Calculated properties

With PBEsol ΔSCF on r²SCAN+rVV10 geometries, we obtain for a surface Cu atom (bonded to 9 Cu, and to C of the adsorbate; 0.1 Å above the adsorbate-free surface's top heavy atom; Cu-Cu 2.52 to 2.56 Å, Cu-adsorbate C 1.84 Å) beside reacted Cr(CO)6 (split into C5CrO5 (on Cu) and CO (on Cu)) on bare Cu(111) (coverage 1.14 per nm²) (remark: its lab check passed, but had no case like this; other products may be lower) a Cu 2p3/2 core-level binding energy relative to E_F (calibrated against one experimental peak) of 933.44 eV and a XPS chemical shift of Cu 2p3/2 from the substrate component of 0.63 eV.